formula	system	theory	remark	electric quadrupole coupling constant C_Q of the O-17 nucleus [MHz]
amorphous InGaZnO4 with a low mass density of 4.75 g cm⁻³	O atom (bonded to 2 In, 1 Ga and 1 Zn; 2.51 Å from the defect) at interstitial H (charge -1; as H on metal; nearest metals In at 1.9 Å, In at 2.1 Å, In at 2.8 Å, In at 2.8 Å and Zn at 2.9 Å)	LAK on r2SCAN geometries	such values missed their lab check; a learned potential made the glass; the structure isn't a minimum in HSE06; usually not the lowest form at this charge	2.70